First-principles data

We ran GGA-PBEsol on a (100)-oriented t-ZrO₂ surface (5.4 Å slab) and found that its ionization energy is 4.99 eV. When a (001)-oriented monoclinic NbYO₄ surface in P2/c, monoclinic (10.5 Å slab) is calculated with GGA-PBE, the ionization energy is 6.94 eV. When a (0001)-oriented film of NbLiO₃ (about 9 Å thick, with hydrogen in place of the outermost lithium) is calculated with r2SCAN+rVV10, the ionization energy is 8.24 eV. We ran vdW-DF2 on a (010)-oriented monoclinic ordered Na₀.₅Li₀.₅YSe₂ surface in C2/m, monoclinic (6.1 Å slab) and found that its ionization energy is 4.38 eV. When the (100) surface of Sr2HfTiO6 in I4/m (8.4 Å film) is calculated with GGA-PBEsol, the ionization energy is 6.16 eV. When a sheet of rucklidgeite (PbBi2Te4) in R-3m (1 layer) is calculated with rev-vdW-DF2, the ionization energy is 5.58 eV. We ran r2SCAN+rVV10 on a 2D form of rhombohedral BiSbSe₂Te in R3m, rhombohedral (3 monolayers) and found that its ionization energy is 5.57 eV. We ran GGA-PBEsol on the (11-20) surface of CuPt-ordered InGaP2 in R3m (8.0 Å film) and found that its ionization energy is 5.31 eV.